Computed values

r2SCAN with HSE06 band edges predicts that Nb-site Re in trigonal LiNbO3 (remark: a further charge may be stable) has a max. stable charge state q of 2 e and a lower limit of the stable charge states of -1 e.
r2SCAN with HSE06 band edges gives In-site Au in ordered In0.125Al0.875N (Cm) (ordered phase of the alloy) (remark: spin-orbit coupling matters here, and is left out; less sure for a partly filled d or f shell; a charge may not be stable; the host's gap may be too narrow) a transition level ε(2+/+) measured from the VBM of 0.21 eV and a transition level ε(2+/+) measured down from the CBM of 4.32 eV.
PBEsol on HSE06 geometries predicts that S at a substitutional site in diamond cubic Si (Fd-3m) (charge +1, spin 1/2, about Td symmetry, nucleus: Si with 4 Si at 2.36 Å, 6.59 Å from the atom with the most spin, mean of 12 alike) has a Voronoi atomic spin population ρ of 0.001 electrons.
transition-state theory on ωB97M-V//r2SCAN+rVV10 predicts that the ligand transfer F* + BBr3 → Br* + BFBr2, which hands Br to a top Si atom (originally bonded to 3 O and 1 F) on amorphous SiO2 film surface carrying 4.1 fluorine atoms per nm² (periodic surface cell, 1.45 nm² in area) (remark: r2SCAN+rVV10 missed its lab check on barriers; one patch of a glass that a learned potential made; the surface is metastable, as it has a lower form) has a log10 r (r in s⁻¹ per free site) from the gas phase at 1 Torr, 150 °C of -12.6, a log10 r (r in s⁻¹ per free site) from the gas phase at 1 Torr, 250 °C of -10.1, a log10 r (r in s⁻¹ per free site) from the gas phase at 1 Torr, 350 °C of -8.4, a log10 of the first-order rate constant in s⁻¹ for reaction of the adsorbed reactant at 150 °C of -6.9, a log10 of the first-order rate constant in s⁻¹ for reaction of the adsorbed reactant at 250 °C of -3.3 and a log10 of the first-order rate constant in s⁻¹ for reaction of the adsorbed reactant at 350 °C of -0.9.
HSE06 ΔSCF on r2SCAN+rVV10 geometries gives a surface O atom (bonded to 2 Al, and to Si of the adsorbate; level with the adsorbate-free surface's top heavy atom; one of 2 alike) beside the adsorbed product of the step O-H* + O-SiHCl2* → (O)2SiHCl* + HCl (earlier: SiHCl3 binds at O-H and loses Cl as HCl) on hydroxylated (0001) surface of α-Al2O3 with a bridging OH density of 15.3 nm⁻² (adsorbed at an areal density of 0.73/nm²) (remark: its lab check passed, but had no case like this; the product may have lower forms) an O 1s binding energy (referenced to the vacuum level of the adsorbate-free surface, calibrated to one measured line) of 535.05 eV and an O 1s core-level shift with respect to the substrate line of 0.89 eV.
PBEsol on HSE06 geometries predicts that a pair made of Zr-site Al and Hf-site Sc in ordered Hf0.5Zr0.5O2 (Pc) (polar orthorhombic phase, Hf and Zr in alternate (001) planes, charge -1, spin 1/2, about C1 symmetry, nucleus: O with 1 Al at 1.98 Å, 1 Zr at 2.04 Å and 1 Hf at 2.13 Å, 2.5 Å from the atom with the most spin) (remark: this charge is never the stable one) has an a_iso(¹⁷O) of -12.7 MHz, a uniaxial hyperfine constant b of the oxygen-17 nucleus (A∥ = a + 2b) of -20.7 MHz, a quadrupolar coupling constant χ of oxygen-17 of -1.49 MHz and a Voronoi atomic spin population ρ of 0.132 electrons.
DFT (PBEsol) predicts that t-HfO2:Sc (P42/nmc) with 6.25% Sc on the cation sublattice and 1.56% charge-compensating V_O on the O sublattice (lattice-matched to the polar phase's (111) plane under -2% biaxial strain, own minimum-energy orientation, cation disorder from a single Hf30Sc2O63 SQS) (remark: the same calculation in r2SCAN+rVV10 missed its lab check; the tetragonal cell is distorted, and is tetragonal only on average) has an energy relative to the polar o-phase (Pca2_1) film of 20.6 meV per formula unit.
optB88-vdW//rev-vdW-DF2 gives SiH4* on Co/Si-terminated CoSi(100) bearing 3.2 pre-adsorbed N,N′-dimethylacetamidinate (Me-amd) ligands per nm² (1.56 nm² cell, Me-amd: N,N'-dimethylacetamidinate) (remark: the same calculation in rev-vdW-DF2 missed its lab check on clean surfaces; it may split as it lands; the layer has a lower arrangement that the search missed; the clean surface's cell may differ in width) a change in adsorbate binding energy from the clean surface (positive = weakened, negative = strengthened) of 0.13 eV.